r2SCAN+rVV10 predicts that one Cs atom on free-standing monolayer h-BN with a Stone-Wales defect (at the transition state for passing through) (remark: the atom heals the defect) has an atom height above the monolayer mid-plane of -0.11 angstrom, a Cs Bader charge of 0.77 e, a Hirshfeld spin population of Cs, N↑ − N↓ of 0.12 μ_B, a total spin magnetic moment of 1 μ_B, a distance of closest approach between Cs and B atoms of 2.43 angstrom and a distance of closest approach between Cs and N atoms of 2.49 angstrom.
r2SCAN+rVV10 gives the band of the C-H stretch of CH3 bonded to Mo and Si (the highest in wavenumber of 3 such; 2 modes per cell) at the reacting site before the step F* + SiMe3* → SiMe3F (earlier: SiMe3F dissociates at its bond to F) on clean (110) surface of molybdenum (1.1 nm² per periodic cell) (remark: not checked against measurements) an infrared intensity I_⊥ (per cell, field perpendicular to the surface plane) of 6.2 km/mol.
hybrid DFT (HSE06) predicts that a pair made of B on a lattice site and a Ni interstitial (B_Si–Ni_i) in Si (charge 0, spin 1/2, about Cs symmetry, nucleus: Si with 4 Si at 2.35 to 2.38 Å, 4.4 Å from the atom with the most spin, mean of 2 alike) (remark: the isotropic part lacks core polarization) has a smallest-magnitude principal value of the ²⁹Si hyperfine tensor of -7.31 MHz, a ²⁹Si principal hyperfine coupling constant (intermediate in magnitude) of -7.67 MHz and a ²⁹Si A-tensor eigenvalue of greatest magnitude of -11.2 MHz.
HISS predicts that a P self-interstitial (P_i) in GaP (spin-polarized, total moment 1 μB at charge state 0 and 0 μB at charge state -1) (remark: such barriers missed their lab check, and real ones can be far lower) has a Marcus barrier for hole capture in charge state -1 of 0.88 eV.
r2SCAN with half a core hole gives an O atom (neighbours In at 2.06 Å (which has 4 O), In at 2.06 Å (5 O), In at 2.12 Å (6 O)) in amorphous ternary oxide containing indium and gallium in a mole ratio of 2 to 1 (no defects, quench #7, broadening = 1 eV, energy calibrated to expt. ZnO peak) (remark: such values missed their lab check; a learned potential made the glass) an O K-edge onset energy (σ = 0.25 Mb) of 531.15 eV, an O K-edge absorption centroid position in the 528–548 eV window of 538.56 eV, a photon energy of the 1st of 4 absorption maxima at the oxygen K edge of 532.8 eV, a hν at the 2nd of 4 O K-edge absorption maxima of 535.3 eV, an O K-edge absorption peak energy (3rd of 4 peaks) of 537.8 eV and an O K-edge XANES peak energy (peak 4 of 4) of 545.6 eV.
optB88-vdW//rev-vdW-DF2 gives atomic H adsorbed on Co/Si-terminated CoSi(100) precovered with 6.8 CH3 per nm² (1.17 nm² cell) (remark: the same calculation in rev-vdW-DF2 missed its lab check on clean surfaces) a formation energy E_f with respect to gaseous H2 of -0.21 eV and a change in adsorption energy relative to the clean surface (positive = weaker binding) of -0.01 eV.
harmonic transition-state theory on rev-vdW-DF2 gives the reaction BH3* + Cl* → BH2* + HCl* on Ir(111) precovered with 7.8 Cl per nm² (1.03 nm² cell) (remark: this method missed its lab check on clean surfaces' barriers; the layer rearranges into a higher form than its reference, and a lower one may exist; the search may have missed a lower arrangement of the layer; further bonds break past the saddle) a log10 of the forward rate constant in s⁻¹ at 200 °C, per site at unit coverages of 4.2, a log10 of the forward rate constant in s⁻¹ at 300 °C, per site at unit coverages of 5.8 and a log10 of the forward rate constant in s⁻¹ at 400 °C, per site at unit coverages of 6.9.
DFT (r2SCAN) gives F-43m 3C-SiC with Mg impurities filling 3.12% of the C sites (N_Mg = 1.5×10²¹ cm⁻³) (periodic dopant array, charge state q = 0, cell fixed to the undoped r2SCAN lattice, local symmetry 3m, no SOC) (remark: not checked against measurements; another form is close in energy, and other methods may prefer it) a computed mean height above the valence band edge of the impurity band in the forbidden gap of 1.44 eV, a computed minimum energy E_min of the impurity-derived gap states (vs. VBM) of 1.19 eV, a computed top of the impurity band in the band gap, measured from the valence band maximum of 1.65 eV, an occupied fraction of the impurity-derived gap states of 100 %, a dopant (Mg) contribution to the in-gap defect band of 4 % and a weight on the first coordination shell of Mg of the impurity band (IB) within the bandgap of 40 %.
hybrid DFT (HSE06) gives a pair made of Hf incorporated on the Al sublattice and Sc incorporated on the Al sublattice (Hf_Al–Sc_Al) in AlN (ground-state configuration in each charge state) (remark: its two charges lie on unlike sites or axes; not checked against measurements) an E(0/-) - E_VBM of 5.16 eV, a pressure dependence of the (0/-1) level above E_V, d(E_T − E_V)/dP of 2 meV/GPa and a pressure coefficient of the depth of the (0/-1) charge transition level below the conduction band edge of 42 meV/GPa.
r2SCAN on HSE06 geometries predicts that C on O's site next to Ge on Zr's site in monoclinic ZrO2 (P21/c) (charge -1, spin 1/2, on the O site with 4 Zr at a mean 2.21 Å, about C1 symmetry, nucleus: C with 1 Ge at 1.91 Å and 3 Zr at 2.32 to 2.50 Å, part of the defect and with the most spin) (remark: this charge is never the stable one; in a test radical the isotropic part was over 25% off the all-electron value) has an A_iso(¹³C) of 109 MHz and an axial component b of the carbon-13 hyperfine tensor (A∥ = a + 2b) of 63.0 MHz.
r2SCAN+rVV10 predicts that the band of the O-H stretch of OH bonded to Al and In (one mode per cell) at the reacting site after the step O-H* + AlMe3 → O-AlMe2* + CH4 on amorphous InGaZnO4 with 6.9 OH/nm² (1.2 nm² per periodic cell) (remark: one small patch, and a learned potential made the glass; the product may have lower forms) has an average bond length for the stretching mode of 0.960 angstrom and a k_∥ (Cartesian, interatomic, along the bond) of 50.7 eV/Å².
DFT (r2SCAN) predicts that Hf incorporated on the Al sublattice (Hf_Al) in rhombohedral LaAlO3 (ground-state configuration in each charge state) (remark: rough, as the host's stress is far from linear; not checked against measurements) has a relaxation volume for q = +1, E_F at the VBM of 15.8 Å³, a relaxation volume ΔV_rel of the +1 charge state, Fermi energy at the conduction band edge of 14.9 Å³, a formation energy shift per percent of tensile biaxial (001) strain, q = +1, at E_F = E_V of -327 meV/% and a ∂E_form/∂ε for [100] uniaxial loading with free lateral relaxation, tensile strain positive, charge +1, Fermi energy at the VBM of -73 meV/%.
DD-PBE0 on HSE06 geometries gives a pair made of antisite Si on the Hf sublattice and Y incorporated on the Hf sublattice (Si_Hf–Y_Hf) in zircon-type HfSiO4 (charge -2, spin 1/2, about C1 symmetry, nucleus: Hf with 8 O at 2.03 to 2.31 Å, 3.45 Å from the atom with the most spin) a Voronoi atomic spin population ρ of 0.001 electrons.
r2SCAN+rVV10 gives a W atom (bonded to 5 Cl, and to Co and 2 Si of the surface) of intact adsorbed WCl5 on clean CoSi2(111) surface with Si–Co–Si trilayer termination (θ = 0.91 nm⁻²) (remark: may be in another magnetic state; at best metastable, as a reacted form is lower) a smallest bond length d(W–Cl) of 2.30 angstrom, a maximum W–Cl bond length of 2.58 angstrom, an adsorbate–surface W–Co bond length of 2.44 angstrom, an adsorbate–surface W–Si bond length of 2.87 angstrom and a height z (z = 0 at the top heavy atom of the adsorbate-free surface) of 2.0 angstrom.
HSE06 on r2SCAN geometries gives P-site-doped AlP (F-43m) with 7.6×10²⁰ Ge atoms per cm³ (3.12% of that sublattice) (periodic dopant array, charge state q = 0, cell fixed to the undoped r2SCAN lattice, local symmetry -43m, no SOC) (remark: not checked against measurements; another form is close in energy, and other methods may prefer it; unreliable, as the coarse k-mesh may polarize the carriers falsely; its carriers are neither clearly free nor bound) a conduction band edge spin splitting (minority minus majority) of 0.005 eV.
r2SCAN+rVV10 gives the reaction O-AlMe(OiPr)* + H2 → O-AlH(OiPr)* + CH4 (co-reactant's ligand exchange; following O-H* + AlMe2(OiPr) → O-AlMe(OiPr)* + CH4; the grafted Al is bonded to one O and one OH of the surface) on α-cristobalite SiO2(101) with a single-silanol density of 4.9 nm⁻² (A_cell = 1.63 nm²) a ΔZPE (adsorbed reactants → transition state) of 0.08 eV, a zero-point correction to E_TS − E(separated reactants) of 0.13 eV, a ZPE(adsorbed pre-reaction complex) − ZPE(separated reactants) of 0.05 eV and a ΔZPVE from isolated reactants to isolated products of 0.18 eV.
RPBE//rev-vdW-DF2 predicts that the reaction H2* + Cl* → HCl* + H* on Si-terminated MnP-type RhSi(011) (axes b < a < c) precovered with 8.8 Cl per nm² (slab cell with a surface area of 1.58 nm²) (remark: not checked against measurements) has a surface reaction energy ΔE, each adsorbate in its own cell of -0.06 eV.
DFT-PBEsol gives a P interstitial (P_i) in β-Ga2O3 (in the q = +5 charge state) a d(P–O) to the closest O atom of 1.54 angstrom and a P–O distance (2nd to 4th nearest O atoms) of 1.57 angstrom.
rev-vdW-DF2 on r2SCAN+rVV10 geometries gives one H2 molecule in amorphous Na2Si2O5 (at one cell's bottleneck, in a ring of 2 Na, 3 Si and 5 O atoms, centred 2 Å from the nearest atom of the undisturbed glass, closest contact H to O 2.15 Å) (remark: not checked against measurements; a learned potential made the glass; a lower path may be missing) an activation energy for permeation, from the gas phase to the top of the easiest path through the glass of 0.84 eV and a diffusion barrier (highest point on the lowest-barrier path through the glass, relative to the lowest-energy site) of 0.99 eV.
ωB97M-V/SMD//B3LYP-D4 with no outer waters gives the aqueous conversion of [Mo(H3SiO4)(OH)3(H2O)] (trigonal bipyramidal, triplet, ligand bound by 1 O, protonated at O ×3) to [Mo(H3SiO4)(OH)3(H2O)2] (octahedral, triplet, ligand bound by 1 O, protonated at O ×3) (balanced by liquid water; ligand, in any protonation state: silicate) (remark: not checked against measurements) a change in standard Gibbs free energy at 25 °C of 2.9 kJ mol⁻¹.
hybrid DFT (HSE06) gives defect complex of N_O and H near the interface of amorphous HfO2 on amorphous InGaZn4O7 (within non-crystalline InGaZn4O7, 0.5 Å from interface no. 1) (remark: one site in one model; shallow levels aren't counted; the passivant doesn't stay bonded at the defect; a nearby site is lower; a lower state of another sort isn't counted; includes a wider rearrangement of the stack; a more oxidized form may be more stable; its depth differs with its charge) a stable charge state q at E_F = E_V (amorphous InGaZn4O7) of 6 e.
DFT (r2SCAN) predicts that a pair made of Sn incorporated on the Hf sublattice and Sr incorporated on the Hf sublattice (Sn_Hf–Sr_Hf) in baddeleyite-type HfO2 (ground-state configuration in each charge state) (remark: not checked against measurements) has a relaxation volume for q = -2, E_F at the VBM of 16.9 Å³, a relaxation volume ΔV_rel of the -2 charge state, Fermi energy at the conduction band edge of 15.2 Å³, a formation energy shift per percent of tensile biaxial (001) strain, q = -2, at E_F = E_V of -282 meV/% and a ∂E_form/∂ε for [100] uniaxial loading with free lateral relaxation, tensile strain positive, charge -2, Fermi energy at the VBM of -173 meV/%.
transition-state theory on rev-vdW-DF2 with r2SCAN+rVV10's prefactor gives a lone Ge adatom on an octahedrally coordinated (1T) SnS2 monolayer (remark: the same calculation in r2SCAN+rVV10 missed its lab check on barriers) an adatom hop rate per path along the easy diffusion direction at 25 °C of 4e+06 s⁻¹, an adatom hop rate per path along the easy diffusion direction at 100 °C of 6.4e+07 s⁻¹, an adatom hop rate per path along the easy diffusion direction at 250 °C of 1.5e+09 s⁻¹ and an adatom hop rate per path along the easy diffusion direction at 400 °C of 8.5e+09 s⁻¹.
r2SCAN+rVV10 gives a surface Al atom (bonded to H and 9 Al; 0.2 Å above the adsorbate-free surface's top heavy atom) beside the adsorbed product of the step N2H4 → NHNH2* + H* (N2H4 dissociates at a bond to H) on clean (111) surface of aluminum (θ = 0.91 nm⁻²) (remark: the product may have lower forms) an Al–H bond length of 1.65 angstrom, a length of the shortest aluminum–aluminum bond of 2.80 angstrom and a largest bonded Al–Al distance of 3.00 angstrom.